DFT results

Calculations on the reaction O-Si(OMe)3* + H2O → O-Si(OH)(OMe)2* + MeOH (co-reactant's ligand exchange; following O-H* + Si(OMe)4 → O-Si(OMe)3* + MeOH; the grafted Si is bonded to one O of the surface) on amorphous SiO2 surface with an OH density of 4.1 nm⁻² (surface cell area 1.45 nm²) with RPBE//r2SCAN+rVV10 (remark: not checked against measurements; one patch of a glass that a learned potential made) yield an adsorption energy before reaction (negative if bound) of -0.14 eV, a reaction energy from separated reactants to separated products of 0.06 eV, a reaction energy ΔE, separated reactants → separated products, at the most favorable site found of -0.19 eV, an energy of the adsorbed products relative to the separated reactants, before desorption of 0.09 eV and a desorption energy of the gas-phase product of -0.04 eV.